PBE+D3(BJ) run on VPtS2Se2 (Pm) finished: mean distance d_avg of the 6 nearest atoms from the V site = 2.440 Å
PBEsol run on HfV3O8 (C2/m) finished: mean distance d_avg of the 6 nearest atoms from the V site = 1.933 Å